Computed values

molybdenum monocarbide (MoC) in P6̄m2, Ru_{C} defect, rich limits from the elemental reference phases or the onset of spontaneous vacancy formation, neglecting secondary compound phases by PBEsol on r²SCAN geometries (remark: not checked against measurements; may not be converged with the cell's size) -> dissolution energy of Ru from bulk Ru (Mo-rich) 6.66 eV, dissolution energy of Ru from bulk Ru (C-rich) 7.11 eV
GaN(101̄0) surface with one NH₂ bonded to each topmost Ga atom and one H to each topmost N atom, reaction N-GaMe2* + NH2 → N-GaMe(CH2)* + NH3 (hydrogen abstraction by a radical; following N-H* + GaMe3 → N-GaMe2* + CH4; the grafted Ga is bonded to one N and one NH2 of the surface), simulation cell of area 0.99 nm² by transition-state theory on rev-vdW-DF2//r²SCAN+rVV10 (remark: not checked against measurements) -> log10 of the reaction rate per free site (s⁻¹) from the gas phase at 1 Torr and 200 °C 4.7, log10 of the reaction rate per free site (s⁻¹) from the gas phase at 1 Torr and 300 °C 4.4, log10 of the reaction rate per free site (s⁻¹) from the gas phase at 1 Torr and 400 °C 4.2
4H-SiC in P63mc, C on Si's site next to a vacancy of Si, 4H polytype, charge -1, Cs symmetry by HSE06 at r²SCAN's lattice (remark: the ground state's spin is unsure) -> carbon–carbon bond distance (shortest in the defect centre) 1.574 Å
fluorinated (1̄11) surface of monoclinic HfO₂ with 18.3 F atoms per nm², ligand transfer F* + BCl3 → Cl* + BFCl2, which hands Cl to a top Hf atom (originally bonded to 5 F and 3 O; already with 1 Cl in place of as many F), cell area 1.31 nm² by r²SCAN+rVV10 (remark: the starting surface has a lower form; the surface is metastable, as it has a lower form) -> interatomic Cl-Hf distance in the activated complex (bond made by the reaction) 2.46 Å, interatomic B-F distance in the activated complex (bond made by the reaction) 1.44 Å, interatomic B-Cl distance in the activated complex (bond cleaved by the reaction) 2.21 Å, lower-bound estimate of the imaginary harmonic frequency at the transition state 76 cm⁻¹
monoclinic zirconia, Si_{Zr}–V_{Zr}, lowest-energy structure on the migration pathway by hybrid DFT (HSE06) (remark: a rival form or path lies close; not checked against measurements) -> lowest eigenvalue of the elastic dipole tensor in charge state -4, with the Fermi level at the VBM (positive for lattice expansion) 0.3 eV, second-largest principal value of the elastic dipole tensor P_ij at q = -4 with the Fermi level at the valence band edge (positive sign for expansion) 7.9 eV, largest principal value of the elastic dipole tensor in charge state -4 with the Fermi level at the VBM (positive for lattice expansion) 21.3 eV
the gas-phase dissociative electron attachment e⁻ + AlMe2(CH2Ph) → AlMe(CH2Ph) + CH3⁻ by ωB97M-V//ωB97X-D3(BJ) (remark: not checked against measurements) -> thermochemical threshold E_th(0 K) 3.59 eV
InGaZnO₄ (amorphous, low density, 5.53 g/cm³), Zn atom (neighbours O at 1.88 and 1.98 Å; H at 1.60 Å; nearest metal In at 2.74 Å; 1.6 Å from the defect) at an O vacancy holding one H (charge 0; as H on metal; the missing O was bonded to 2 In, 1 Ga and 1 Zn; nearest metals Zn at 1.6 Å, In at 2.1 Å, In at 2.7 Å, Ga at 3.2 Å and Zn at 3.5 Å) by LAK on r²SCAN geometries (remark: not checked against measurements; a learned potential made the glass; the isotropic part lacks core polarization; this form is never the stable one in HSE06) -> isotropic ⁶⁷Zn hyperfine coupling constant -72.1 MHz, principal ⁶⁷Zn HFCC (smallest in magnitude) -60.1 MHz, ⁶⁷Zn hyperfine principal value (intermediate in magnitude) -71.6 MHz, largest-magnitude ⁶⁷Zn A-tensor principal component -84.7 MHz
Cl-covered Si(100)-p(2×1) with all dimers doubly occupied (one Cl per dimer Si), C atom (in C2H5; bonded to 2 H and C, and to Si of the surface) of reacted GaEt3 (split into C4H10ClGa (with Cl from the slab, with no bond to the surface) and C2H5 (on Si)), surface coverage 0.85 nm⁻² by r²SCAN on r²SCAN+rVV10 geometries (remark: other products may be lower) -> C Bader charge (ground state) -0.67 e, Bader charge of C with the core hole (hole charge included) -1.41 e, core-hole-induced increase in the adsorbate's Bader electron count (overestimates CT) 0.32
homogeneous gas-phase ligand metathesis RuCl₄ + SiH₃N(CH₃)₂ → Ru(N(CH₃)₂)Cl₃ + SiH₃Cl by ωB97X-D3(BJ) -> length of the newly formed Ru–N bond in the first product 1.77 Å, Mayer's bond order for the new ruthenium-nitrogen bond in the first-listed product 1.29, net atomic charge of Ru in the first product by Hirshfeld partitioning 0.50 e, Si-Cl bond length in the second product (bond formed by the reaction) 2.05 Å, Mayer bond index for the Si-Cl bond formed in the second product 1.13, Hirshfeld (stockholder) charge on the second product's Si atom 0.34 e
hafnium diboride (HfB₂) in P6/mmm, 1/3[112̄0](0001) slip, cut between adjacent atomic planes with a spacing of 1.74 Å by RPBE on r²SCAN geometries (remark: not checked against measurements) -> unstable stacking fault energy γ_usf with in-plane relaxation also allowed 2863 mJ/m²
C2 adsorbed on Si/Ti-terminated C54-TiSi2(131) (axes a < b < c) by rev-vdW-DF2 -> adsorbate net charge from Bader charge analysis -2.25 e, ΔΦ upon adsorption (1 adsorbate per 1.11 nm²) 0.27 eV, largest harmonic frequency of the adsorbed species 1254 cm⁻¹
non-crystalline In-Zn oxide of metal composition In:Zn = 1:3, Zn atom (bonded to 4 O; 2.60 Å from the defect) at interstitial H (charge -1; as a hydroxyl; nearest metals Zn at 2.4 Å, Zn at 2.5 Å, Zn at 2.6 Å, Zn at 2.6 Å and Zn at 2.7 Å) by DFT (r2SCAN) (remark: such values missed their lab check; a learned potential made the glass; it may ionize in a larger cell; metals trap two of the electrons, and in HSE06 such forms are almost never as stable as charge +1) -> C_Q (e²qQ/h) of ⁶⁷Zn 22.6 MHz, electric-field-gradient (EFG) asymmetry η 0.44
gaseous MnBr⁺, cation of: manganese monobromide by ωB97M-V//ωB97X-D3(BJ) -> ground-state multiplicity 6
gaseous Ru(PH3), name: (phosphine)ruthenium by CCSD(T)//ωB97X-D3(BJ) (remark: not checked against measurements; a species has a lower, rearranged form; a ground state's spin is unsure) -> adiabatic electron affinity 0.73 eV
alpha-alumina, S_{O} defect, total spin moment of 0 μB in the +4 charge state and 1 μB in the +3 charge state by HISS (remark: it has rearranged away from the named sites; one charge is never the lowest (negative U); an unsure charge correction; such values missed their lab check) -> E_em for electron capture at q = +4 (vertical, if radiative) 2.67 eV, vertical optical transition energy for electron ionization at q = +3 8.14 eV, vertical luminescence energy for valence-band hole capture, initial defect charge +3 1.31 eV, vertical photoionisation energy for hole release from charge state +4 6.77 eV
the gas-phase dissociative ionization e⁻ + MoO2HCl → Mo(O)HCl + O⁺ + 2 e⁻ by PBE0-D3(BJ)//ωB97X-D3(BJ) (remark: not checked against measurements) -> thermochemical threshold E_th(0 K) 19.90 eV
amorphous SiCN:H with a hydrogen content of 39 at.% (simulation cell Si₃₆N₂₂C₂₈H₅₄), one NO molecule, site of lowest insertion energy in one supercell, nearest atom of the unperturbed glass 2.31 Å from its center, tightest contact N–H 2.27 Å by r²SCAN on r²SCAN+rVV10 geometries (remark: not checked against measurements; the glass is a bond-switching model; the search can miss sites where the gas takes an electron or reacts) -> solution energy E_sol (gas-phase reference, negative = bound) -0.05 eV
MoHF₄ on Mo(110) by rev-vdW-DF2 (remark: some starts fell apart, so it may be short-lived) -> adsorbate net charge from Bader charge analysis -1.41 e, ΔΦ upon adsorption (1 adsorbate per 1.12 nm²) 0.91 eV, largest harmonic frequency of the adsorbed species 1485 cm⁻¹
P atom at the [12̄10]-axis symmetric tilt grain boundary on the (101̄2) plane of hcp Ru, area per solute atom of 0.69 nm² by RPBE (remark: only its sign in r2SCAN was checked against measurements) -> Δ(2γ_int) per solute atom in the Rice-Wang model, solute at its most stable site on either fracture surface (negative = embrittling) -1.60 eV
Ni vacancy on the Al-terminated (100) surface of CsCl-type NiAl, lowest-energy termination, no surface reconstruction by DFT (PBEsol) (remark: not checked against measurements; this ideal face wouldn't be stable in equilibrium) -> effective energy of formation at 300 °C with respect to the bulk stoichiometric crystal 0.42 eV
amorphous Ga-Zn oxide (Ga:Zn = 1:2), Ga atom (bonded to 4 O; 3.10 Å from the defect) at interstitial H (charge -1; as a hydroxyl; nearest metals Ga at 2.4 Å, Zn at 2.5 Å, Zn at 2.5 Å, Zn at 2.6 Å and Zn at 3.0 Å) by LAK on r²SCAN geometries (remark: such values missed their lab check; a learned potential made the glass; it may ionize in a larger cell; metals trap two of the electrons, and in HSE06 such forms are almost never as stable as charge +1) -> ⁷¹Ga QCC (C_Q) 20.6 MHz
the gas-phase dissociative electron attachment e⁻ + SiF3(NHtBu) → SiF2(NHtBu) + F⁻ by B2GP-PLYP-D3(BJ)//ωB97X-D3(BJ) (remark: not checked against measurements) -> thermochemical threshold E_th(0 K) 3.62 eV
the gas-phase dissociative electron attachment e⁻ + LaCl2(NHMe) → LaCl2 + NHMe⁻ by ωB97M-V//ωB97X-D3(BJ) (remark: not checked against measurements) -> thermochemical threshold E_th(0 K) 3.61 eV
Si-terminated hexagonal MoSi₂(101̄1) covered with atomic bromine, A = 1.07 nm² by optB88-vdW//rev-vdW-DF2 (remark: not checked against measurements; the surface itself rearranges) -> average formation energy per adsorbate at a coverage of 1.9 nm⁻², relative to gas-phase Br₂ -1.82 eV, average formation energy per adsorbate at a coverage of 5.6 nm⁻², relative to gas-phase Br₂ -1.66 eV, average formation energy per adsorbate at a coverage of 6.6 nm⁻², relative to gas-phase Br₂ -1.64 eV, average formation energy per adsorbate at a coverage of 7.5 nm⁻², relative to gas-phase Br₂ -1.58 eV, average formation energy per adsorbate at a coverage of 8.4 nm⁻², relative to gas-phase Br₂ -1.53 eV